PBEsol+DMFT predicts that VW2GeSi5 in Fmm2 has a largest paramagnetic-state d-shell local moment at long times of 0.251 μB, a max. instantaneous d moment of 1.811 μB and a m*/m_band of 1.141.
r2SCAN+rVV10 gives a (10-10)-oriented surface of Ti3Ir2NiGa3 in P-62m (6.1 Å thin film) a work function Φ of 4.52 eV.
BLYP predicts that a (1 1 0)-oriented surface of Mg3ScNi4 in P4/mmm (8.7 Å thin film) has a work function Φ of 2.96 eV.
BEEF-vdW predicts that a (11-20)-oriented surface of InBSb2 in P3m1 (6.1 Å thin film) has a computed E_gap of 0.00 eV.
rVV10 predicts that a 2D sheet of SnWMoS6 in Cm (2L) (remark: doubtful) has a conduction band minimum below the vacuum level of 5.42 eV.
DFT-PBEsol predicts that Fe substituting for Pt in RhPtCu2 in Cm (1 in 9) has an electronic DOS in a window of about ±0.4 eV centered on the Fermi energy of 0.964 states/eV per atom, a degree of spin polarisation around EF of -6.69 % and a highest spin magnetic moment among all atomic sites of 2.882 μB.
DFT (r2SCAN) gives a (1 0 1)-oriented surface of Zr2Sn in I4/mcm (10.9 Å thin film) a surface energy σ of 1.55 J/m².
DFT-PBEsol predicts that neutral v(Ga) (site 5 of 5) in In3Ga5As8 in Pm (supercell size: 32 atoms, reference: pure elements) (remark: doubtful) has a ΔEf of 2.94 eV.